First-principles data

compound, space group, case, functional, remark, result
HgZn₄Te₅, I4̄m2, -, HSE, -, theoretical band gap 1.53 eV
Ac₄CoCl₅, Immm, "(100) facet, 8.0 Å film", r²SCAN, -, surface energy 0.58 J/m²
TiIr3, P63/mmc, "Mo substituting for Ti, 1 in 6", GGA-PBEsol, -, density of states within about 0.4 eV of the Fermi level 0.738 states/eV per atom
ScPt3Al2, P63/mmc, "(10-10) surface, 11.1 Å film", HSE, -, work function 4.37 eV
Cu3P, P63cm, -, HSE, -, density of states within about 0.4 eV of the Fermi level 0.080 states/eV per atom
wurtz-kesterite Li₂ZnGeSe₄, -, "Cd at the Li position (site 1 of 2), 1 in 8", r²SCAN, -, substitution energy 2.16 eV
Ti₄Fe₂As₃, Amm2, "(010) facet, 22.1 Å film", r²SCAN, doubtful, theoretical band gap 0.00 eV
ZrMnGe, I4/mmm, "(001) facet, 13.5 Å film", r²SCAN, -, work function 3.22 eV
CuZn2AlS4, I-42m, "Ti substituting for Al, 1 in 5", r²SCAN, -, net spin moment of the cell 1 μB; largest spin moment on one atom 0.827 μB
Ba₃HfFe₂O₉, P3̄m1, -, SCAN+rVV10, -, largest spin moment on one atom 3.463 μB
FeCo₅Pd, R3m, -, PBEsol+DMFT, -, largest lasting moment of a d shell in the paramagnet 1.611 μB; largest instantaneous moment of a d shell 2.316 μB; mass enhancement of the quasiparticles 2.505
ScIn2AlGaN5, Cm, -, r2SCAN+SOC, doubtful, hole mass (harmonic mean over directions) 0.655 m_e
TbAgTe2, P-421m, -, GGA-PBEsol, not the ground state, lattice constant a 6.943 Å; lattice constant c 4.713 Å; density 7.631 g/cm³; mean distance to the nearest neighbour 2.889 Å; shortest distance between two atoms 2.861 Å
YAg₆Al₄, P6̄m2, "Au at the Ag position (11-fold site), 1 in 18", HSE, -, density of states within about 0.4 eV of the Fermi level 0.292 states/eV per atom
AgIn₂PTe₂, I4̄m2, -, HSE, -, theoretical band gap 0.69 eV
HfRh2Ag, P4/mmm, "neutral Hf-on-Ag antisite, 32-atom cell", GGA-PBEsol, doubtful, density of states within about 0.4 eV of the Fermi level 0.464 states/eV per atom
CdHgZn₂Te₄, I4̄, -, GGA-PBEsol, -, formation energy -0.33 eV per atom
Fe₂NiGa inverse Heusler alloy, -, "(110) facet, 4.0 Å film", GGA-PBEsol, -, work function 4.82 eV
Ba₅Mg₄Ga, P4/mmm, -, r²SCAN, doubtful, density of states within about 0.2 eV of the Fermi level 0.753 states/eV per atom
IrNi₅, Amm2, -, r²SCAN, -, net magnetic moment 0.75 μB per atom
LaY₂Ni₉, R3̄m, -, BEEF-vdW, doubtful: it includes the strain energy of another functional's geometry, formation energy -0.38 eV per atom
SrMgAu, Pnma, -, SevenNet-0 (machine-learned potential), -, formation energy -0.61 eV per atom
LaCuO₃, Imma, "neutral O vacancy (5-fold site), 40-atom cell", r²SCAN, -, largest shift of a host atom 0.151 Å
chlorargyrite (AgCl), -, "Co at the Ag position, 1 in 16", GGA-PBEsol, -, theoretical gap between filled and empty levels 0.000 eV
In₂Se, P2₁/m, -, HSEsol, -, density of states within about 0.4 eV of the Fermi level 0.216 states/eV per atom
Ta6Mo, I4/mmm, "V substituting for Ta (site 2 of 3), 1 in 30", HSE, -, density of states within about 0.4 eV of the Fermi level 0.937 states/eV per atom
Ba₂Zn₂O₂SeTe, P3m1, "I at the Se position, 1 in 4", GGA-PBEsol, -, substitution energy 1.28 eV
VSn₂S₄Se₂, C2/m, "2D form, 2 layers", LDA, -, net magnetic moment 0.11 μB per atom
Tl₂Hg₃Se₄, C2/c, "As at the Se position (site 1 of 2), 1 in 16", LDA, doubtful: it includes the strain energy of another functional's geometry, substitution energy 1.27 eV
ScTiNi, P6̄2m, "Mg at the Sc position, 1 in 9", r2SCAN+SOC, doubtful: it includes the strain energy of another functional's geometry, substitution energy 0.65 eV
AlGa₄P₂As₃, Cm, -, PET-OMAD-S+D3(BJ) (machine-learned potential), -, shear modulus (Hill average) 40.34 GPa; Young's modulus (Hill average) 102.8 GPa; highest zone-centre vibration of the computed cell 437.0 cm⁻¹; energy of mixing from Al5P2As3 and Ga5P2As3 in the Imm2 structure -1.345 meV/atom; Poisson's ratio (Hill average) 0.274; Vickers hardness (empirical estimate) 6.092 GPa
CaAl₂O₄, P2₁/m, "(010) facet, 9.4 Å film", HSE, -, mean distance to the nearest neighbour 1.933 Å; distance between the film's outermost nuclei 7.638 Å; shortest distance between two atoms 1.822 Å